Simulation summary

Task: estimate the r2SCAN on r2SCAN+rVV10 geometries result for a free-standing (111) film of 6 cation layers cut from monoclinic (P21/c) ZrO2 (bare, doped with 1 Sr for Zr and 1 O vacancy per 49 Å² cell, dopants in the middle layers) (remark: not checked against measurements).
Answer: solution energy (taking up rock-salt SrO and giving off monoclinic ZrO2) 1.299 eV per Sr and magnitude of the change on doping in the vacuum-level step 0.31 eV

Q: What does one-shot HSE06 on r2SCAN+rVV10 orbitals and geometries give for a slab model of the tetragonal Hf$_{0.5}$Zr$_{0.5}$O$_{2}$ (101) surface (P42/nmc, free-standing, 6 cation layers) (indexed on a 3.6 × 3.6 × 5.2 Å cell, Hf and Zr in alternate planes, with 2 H2O taken up on each face, doped with 1 Sr for Hf and 1 O vacancy per 45 Å² cell, dopants in the middle layers) (remark: not checked against measurements)?
A: The solution energy (taking up rock-salt SrO and giving off monoclinic HfO2) is -0.141 eV per Sr.